First-principles data

| Compound | Symmetry | Case | Theory | Remark | E_form (EF at midgap) [eV] | Lowest-formation-energy charge state at midgap [e] |
|---|---|---|---|---|---|---|
| GaAlSb2 | P-4m2 | Re on Al's site, an ordered alloy, with the pure elements as reservoirs | rev-vdW-DF2 with HSE06 band edges | not checked against measurements | 3.59 | 0.00 |